Calculated properties

compound & symmetry & system & method & remark & barrier to migration parallel to the (001) plane [eV] & upper bound on the 3D migration barrier [eV] & transition-state solution energy of Re, highest saddle, vs. elemental bulk Re [eV] \\
\hline
AlCV$_2$ & P6$_3$/mmc & interstitial Re (Re$_{\mathrm{i}}$) diffusion & RPBE on r2SCAN geometries & not checked against measurements & 0.67 & 4.70 & 4.59 \\